Calculated properties

1. MgKRbH₄ in I4mm, no. 107, (1 0 0) facet, film thickness 10.1 Å: PET-MAD-S 1.6 (machine-learned potential) γ_surf 0.4 J/m²
2. AlAg₇ in P4/mmm, no. 123, Ge incorporated on the Al sublattice (GeAl), site fraction 1/4: PET-OMat-S (machine-learned potential) substitutional energy 0.7 eV
3. InGeS₃, Cd incorporated on the In sublattice (CdIn) in a sheet, site fraction 1/8: DFT (PBEsol) work function 6.3 eV
4. NbLi₅O₅ in C2/c, no. 15, neutral Li on the Nb site (LiNb), 44 atoms per supercell: DD-RSH-CAM calculated energy of the lowest unoccupied state relative to the highest occupied state 3.947 eV, net μ_spin per cell 4 μ_B, maximum spin magnetic moment on a single atom 0.796 μ_B
5. Pt₄S₃Se₅, Bi incorporated on the Pt sublattice (BiPt) (site 4 of 4) in a sheet, with 8.33% bismuth: DFT (PBEsol) (remark: doubtful) CBM depth below vacuum 4.8 eV
6. Pb₃MgTeS₂Se in P1, no. 1: MACE-MPA-0 (machine-learned potential) volume 29 Å3/atom
7. MoYBa₂O₆ in Fm-3m, no. 225, Sn incorporated on the Mo sublattice (SnMo), site fraction 1/4: PBEsol+DMFT maximum long-time d-shell magnetic moment in the paramagnetic phase 0.520 μ_B, largest instantaneous d-shell moment m_inst 1.589 μ_B
8. Ga₂PSb in Cm, no. 8, (0 1 0) facet, film thickness 4.1 Å: PBEsol+D3(BJ) CBM depth below vacuum 3.6 eV
9. LaAcRb₂S₄ in P2/m, no. 10, I incorporated on the S sublattice (IS) (next to 2 Ac, 1 La and 3 Rb), site fraction 1/16: DFT (r2SCAN) substitutional energy 1.9 eV
10. AlNiSc₂ in P4/mmm, no. 123: DFT (PBEsol) formation energy -0.5 eV/atom
11. GaPdBa in P2₁3, no. 198, (1 1 0) facet, film thickness 9.6 Å: r²SCAN+SOC electronic DOS in a window of about ±0.2 eV centered on the Fermi energy 0.634 states/eV per atom
12. AlAg₃ in C2/m, no. 12: hybrid DFT (HSE06) electronic DOS in a window of about ±0.2 eV centered on the Fermi energy 0.234 states/eV per atom
13. V₂Nb₂CN₃ in P3m1, no. 156: DFT (r2SCAN) volume 10 Å3/atom
14. InCu₃ in P6₃/mmc, no. 194, Sn incorporated on the In sublattice (SnIn), site fraction 1/6: DFT (r2SCAN) substitutional energy 0.1 eV
15. Cu₂GeS₂Te in Imm2, no. 44, (1 0 0) facet, film thickness 5.9 Å: HLE16 calculated VBM–CBM gap 0.0 eV
16. AlIn₃As₄ in P3m1, no. 156, (11-20) facet, film thickness 8.4 Å: hybrid DFT (HSE06) γ_surf 0.5 J/m²